crystal & system & theory & result \\
\hline
reactant complex for gas-phase abstraction from RuCl4 by CH3 to give RuCl3 and CH3Cl & in the doublet electronic state & ωB97X-D3(BJ) & Ru–Cl distance (bond broken in the reaction) 2.27 Å; Ru-Cl Mayer bond order (bond broken by the reaction) 1.03; C–Cl distance (bond formed in the reaction) 2.95 Å; C–Cl Mayer BO (bond made in the reaction) 0.00 \\
proton-transfer transition state of the gas-phase ligand exchange RuCl4 + HN(CH3)2 → Ru(N(CH3)2)Cl3 + HCl & along the singlet reaction coordinate & ωB97X-D3(BJ) & breaking Ru–Cl bond length 2.65 Å; Ru-Cl Mayer bond order (breaking bond) 0.41; breaking H–N bond length 1.69 Å; H-N Mayer bond order (breaking bond) 0.10; forming Ru–N bond length 1.92 Å; Mayer bond order of the developing ruthenium–nitrogen bond 0.94 \\